First-principles data

When CF2C(O)O adsorbed on Rh(211) is calculated with rev-vdW-DF2, the shortest bond from adsorbate O to surface Rh is 2.10 Å, the shortest bond from adsorbate C to surface Rh is 2.08 Å, the O-C bond length within the adsorbate is 1.27 Å, the C-C bond length within the adsorbate is 1.54 Å and the C-F bond length within the adsorbate is 1.38 Å.